At the r²SCAN level, Y6Pt13Ga4 (Im-3m) shows a lightness (L*) of 73, a CIELAB red-green coordinate a* of 3, a CIELAB yellow-blue coordinate b* of 1 and a C*_ab of 3. At the r²SCAN level, orthorhombic Zn₃Cu₃Ni₂ (Pmmm, no. 47) shows a lightness (L*) of 82, a CIELAB red-green coordinate a* of -3, a CIELAB yellow-blue coordinate b* of 2 and a C*_ab of 3. At the r²SCAN level, orthorhombic Zn₄Pd₅Ca₂ (Fmmm, no. 69) shows a lightness (L*) of 82, a CIELAB red-green coordinate a* of -2, a CIELAB yellow-blue coordinate b* of 5 and a C*_ab of 5. According to r²SCAN, Ta7Mo (R-3m) has a lightness (L*) of 74, a CIELAB red-green coordinate a* of 2, a CIELAB yellow-blue coordinate b* of 0.00 and a C*_ab of 2.